Calculations on a Ca_{Sr} center (next to 6 P and 8 Pd) in Sr2Pd3P3 in Immm, no. 71 (12.5% Ca substitution) with AM05 yield a density of states within about 0.4 eV of the Fermi energy of 0.384 states/eV per atom.
Calculations on Ti3Al in Pm-3n, no. 223 with HSE yield a density of states within about 0.4 eV of the Fermi energy of 0.933 states/eV per atom.
Calculations on an Ag_{Al}⁰ center (site 4 of 4) in Ag5CuAl4 in Pm, no. 6 (simulation box of 40 atoms) with r²SCAN yield a density of states within about 0.4 eV of the Fermi energy of 0.246 states/eV per atom.
Calculations on Ag substituting for Pd (site 3 of 3) in FePd3 in C2/m (1 in 24) with r²SCAN yield a density of states within about 0.4 eV of the Fermi energy of 0.622 states/eV per atom, a spin polarization around the Fermi energy of -43.20 %, a net spin magnetic moment per cell of 34.51 μ_B and a max. atomic spin moment m_s of 3.587 μ_B.
With r²SCAN, we obtain for RhCu2 in P-3m1, no. 164 a density of states within about 0.4 eV of the Fermi energy of 0.735 states/eV per atom.
With optB86b-vdW, we obtain for Hf substituting for Ta (site 1 of 2) in Ta3Nb8 in C2/m (16.7% Hf) a density of states within about 0.4 eV of the Fermi energy of 1.429 states/eV per atom.
With vdW-DF-cx, we obtain for Ti5Ge3 in P63/mcm, no. 193 a density of states within about 0.4 eV of the Fermi energy of 0.749 states/eV per atom.
With r²SCAN+D3(BJ), we obtain for a F_{O} center (site 2 of 3) in Pd4AgO8 in C2/m, no. 12 (on 1 of 16 sublattice sites) a density of states within about 0.4 eV of the Fermi energy of 0.390 states/eV per atom.